First-principles data

Nb3AsTe3 (11-20) in P63/m, no. 176, top layer Te (out of NbTe2), then Nb; DFT (r2SCAN); work function Φ: 4.71 eV
L10 NiFe (100), top layer a half-occupied layer of Ni, then Fe; DFT (r2SCAN); tensile surface stress τ averaged over in-plane directions: 1.3 N/m
Sn4C2O12P2 (001) in P21/c, no. 14, top layer a half-occupied layer of Sn, then O, from the bulk band edges; hybrid DFT (HSE06); E_vac − E_VBM: 6.32 eV
GeSi3O8 in P3221, N on O's site, site 6c at 0.06 0.85 0.56; r2SCAN with HSE06 band edges (remark: further charges may be stable); E_ZPL (hole capture, initial charge -1): 3.62 eV; reorganization energy for hole capture by the q = -1 defect: 1.22 eV; mean phonon energy ħω for hole capture at q = -1: 87 meV; lower bound on the Huang–Rhys factor S for hole capture in charge state -1: 14.1; classical energy barrier for hole capture by multiphonon emission at charge -1: 1.18 eV; vertical emission energy for radiative hole capture by the -1 state: 2.40 eV
SnFeF4 (100) in P-1, no. 2, top layer a half-occupied layer of Fe, then F; r2SCAN+U; magnetization integrated within the sphere around each topmost Fe atom: 3.33 μ_B
Dy2OS2 in P21/c, interstitial Dy; r2SCAN with HSE06 band edges (remark: further charges may be stable); number of unpaired non-4f electrons (q = +3): 0.00; number of unpaired non-4f electrons (q = +2): 1
ilmenite-type VCuO3 (0001) in R-3, no. 148, top layer Cu, then 3 O, from the bulk band edges; hybrid DFT (HSE06); E_vac − E_VBM: 5.46 eV
TaBaRbS4 (001) in Pnma, no. 62, top layer Ba, then 2 S; r2SCAN+rVV10; Ba surface-atom displacement along the outward normal, referenced to the slab center: -0.28 Å
Ca2Sb2S5 in P21/c, no. 14, sulfur antisite on the antimony site, 4e Wyckoff site, (x, y, z) = (0.38, 0.66, 0.95); hybrid DFT (HSE06); (+/-) CTL above the VBM: 0.88 eV; (+/-) CTL below the CBM: 1.26 eV
tetragonal strontium magnesium molybdenum oxide, vacancy on the molybdenum sublattice, growth conditions giving the lowest defect formation energy; r2SCAN with HSE06 band edges (remark: further charges may be stable); E_f(q = +4, EF = E_VBM): 1.50 eV; E_f(q = +3, EF = E_VBM): 2.04 eV; E_f(q = +2, EF = E_VBM): 3.10 eV; E_f(q = +1, EF = E_VBM): 5.34 eV; E_f(q = 0, EF = E_VBM): 7.57 eV; E_f(q = -1, EF = E_VBM): 9.45 eV
tetraboron carbide in Cm, no. 8, chlorine-for-carbon substitution, 2a site at (0.57, 0, 0.92); hybrid DFT (HSE06); (0/2-) CTL above the VBM: 3.13 eV; (0/2-) CTL below the CBM: 0.66 eV
Ge2SiS4 in P21/c, no. 14, arsenic-for-germanium substitution, 4e Wyckoff site, (x, y, z) = (0.03, 0.17, 0.28); r2SCAN+rVV10 with HSE06 band edges (remark: further charges may be stable); E_ZPL (hole capture, initial charge -1): 1.56 eV; reorganization energy for hole capture by the q = -1 defect: 0.74 eV; mean phonon energy ħω for hole capture at q = -1: 16 meV; lower bound on the Huang–Rhys factor S for hole capture in charge state -1: 47.6; classical energy barrier for hole capture by multiphonon emission at charge -1: 0.22 eV; vertical emission energy for radiative hole capture by the -1 state: 0.81 eV